{"compound": "Sr5Cr5O14", "space_group": "R-3m", "method": "r²SCAN+U", "remark": "the crystal is unstable", "−ΔE_rxn with H2O(s) [eV per molecule]": 2.64}
{"compound": "Cr2P4O13", "space_group": "P21/c", "method": "r²SCAN+U", "−ΔE_rxn with H2O(s) [eV per molecule]": 0.56}
{"compound": "YCrO4", "space_group": "I41/amd", "method": "r²SCAN+U", "−ΔE_rxn with H2O(s) [eV per molecule]": 0.07}
{"compound": "B1 SrO", "method": "r²SCAN", "−ΔE_rxn with H2O(s) [eV per molecule]": 0.78, "mass of H₂O taken up from ice in the first step relative to the material's initial mass [%]": 17.4}